DFT results

gaseous CHI3⁺ (doublet, rearranged, cation of: triiodomethane) was studied in ωB97X-D3(BJ), where its zero-point vibrational energy (ZPVE) equals 0.469 eV, its lowest normal-mode frequency (harmonic) equals 99 cm-1 and its highest harmonic vibrational frequency equals 3216 cm-1.

Within LAK on r2SCAN geometries, an In atom (bonded to 6 O; 2.68 Å from the defect) at interstitial H (charge +1; as a hydroxyl; nearest metals Ga at 2.4 Å, Ga at 2.6 Å, In at 2.7 Å, In at 2.8 Å and Ga at 2.9 Å) in amorphous InGaZnO4 (cooled at 270 K/ps) (remark: such values missed their lab check, which had only other elements; a learned potential made the glass) is found to have a C_Q (e²qQ/h) of ¹¹⁵In of 231 MHz.

polar orthorhombic (Pca21) Hf$_{0.5}$Zr$_{0.5}$O$_{2}$ with Ga on 6.25% of the cation sites and Ta on 6.25% of the cation sites (stress-free, one quasi-random Hf14Zr14Ga2Ta2O64 cell) was studied in HSE06 (remark: not checked against measurements), where its computed band gap E$_{g}$ (counting any defect levels) equals 5.44 eV.

the gas-phase dissociative ionization e⁻ + SnH3(iPr) → SnH2(iPr)⁺ + H + 2 e⁻ was studied in r2SCAN-D4//ωB97X-D3(BJ) (remark: not checked against measurements), where its reaction threshold energy from thermochemistry at 0 K equals 10.10 eV.

the reaction MoO2Br2(g) + 2/3 NH3(g) → Mo(s) + 1/3 N2(g) + O2(g) + 2 HBr(g) was studied in ωB97M-V with measured sublimation enthalpies (remark: this method missed its lab check), where its change in enthalpy on reaction, ΔH, at 298 K equals 4.21 eV.

Within r2SCAN molecular dynamics, a recoiling O atom in HfO2 (monoclinic baddeleyite structure, axes a < b < c, β = 99°, bonded to 3 Hf, 192-atom cell at 0 K, kicked about 3° off the line of one of its bonds, towards that neighbour, 3° from pointing at a bonded neighbour, 68° from the c axis, on a line that passes 0.1 Å from the Hf atom 2.0 Å ahead, one trajectory after a recoil of 35.7 eV) (remark: the pseudopotentials are a few % off in the closest collision) is found to have a PKA displacement at t = 311.65 fs of 0.58 Å, a PKA displacement at t = 469.15 fs of 0.10 Å and a PKA displacement at t = 701.64 fs of 0.27 Å.

Within DD-r2SCAN, an As interstitial in GaAs (gallium arsenide) (in its lowest form at each charge) is found to have a V$_{rel}$ (q = 0) of 27.0 Å³, a lowest (most negative or least positive) strain derivative of the formation energy among defect orientations, (001) biaxial tension, q = 0 of -155 meV/%, a largest (most positive or least negative) strain derivative of the formation energy among defect orientations, (001) biaxial tension, q = 0 of -123 meV/%, a minimum ∂E$_{form}$/∂ε over orientations, uniaxial tension along [110] with lateral relaxation, charge state 0 of -117 meV/% and a dE_f/dε for uniaxial stress ∥ [110] (ε > 0 in tension, q = 0, max. over orientations) of -4 meV/%.

the Cd–Ta pair (neutral atoms, isolated) (lowest electronic state found, relative to the separate atoms) was studied in scalar-relativistic r2SCAN (remark: not checked against measurements), where its two-body interaction energy at 0.9 Å separation equals 414.1 eV and its two-body interaction energy at 1 Å separation equals 256.6 eV.

Sc-doped wurtzite AlN with Sc on 12.5% of cation sites (stress-free, one quasi-random Al42Sc6N48 cell) was studied in HSE06, where its cell parameter a equals 3.162 Å and its c-axis lattice parameter equals 4.991 Å.

Within HISS, a Si dangling bond (backed by three O) with P in place of the Si near the interface of SiO2 on Si(110) (4.3 Å into the amorphous SiO2 from interface 2) (remark: one site in one model; not checked against measurements) is found to have a passivation reaction energy (negative if exothermic) exchanging atoms with black P and Si (Fermi level at mid-gap of Si) of 1.04 eV.

Within r2SCAN ΔSCF on r2SCAN+rVV10 geometries, a C atom (bonded to 3 H and C; one of 2 alike) of intact adsorbed 3-hexyne on clean (0001) surface of ruthenium (coverage 0.99 per nm²) (remark: not checked against measurements) is found to have a core-level C 1s binding-energy shift (relative to C bonded to 3 H and C in gaseous hexyne, after adding the adsorbate-free surface's work function) of -1.12 eV, an initial-state part of the C 1s shift (relative to C bonded to 3 H and C in gaseous hexyne, after adding the adsorbate-free surface's work function) of 0.95 eV and a final-state (screening) part of the C 1s shift (relative to C bonded to 3 H and C in gaseous hexyne, after adding the adsorbate-free surface's work function) of -2.07 eV.

Within r2SCAN+rVV10, polar orthorhombic ZrO$_{2}$ (space group 29) with cation-site Y at 6.25% and compensating O vacancies on 1.56% of the O sublattice ((111) film at -1% biaxial strain, one quasi-random Zr30Y2O63 cell, lowest unconstrained path found for polarization reversal in 32 formula units) (remark: not checked against measurements) is found to have a polarization reversal barrier of 28.5 meV per formula unit.